Simulation summary

| Crystal | Case | Theory | Remark | Result |
|---|---|---|---|---|
| polar o-ZrO₂ co-doped on the cation sublattice with Al (6.25%) and W (3.12%) | fully relaxed, single Zr₂₉Al₂WO₆₄ SQS | HSE | not checked against measurements | calculated band gap (counting any defect levels) 4.31 eV |
| amorphous 1:3:2 indium-gallium-zinc oxide | O atom (bonded to 2 In and 1 Ga at 1.80 to 2.20 Å), melt-quench model no. 5, without defects | r2SCAN with semicore states | such values missed their lab check; a learned potential made the glass | ¹⁷O NMR quadrupolar coupling parameter C_Q 4.29 MHz |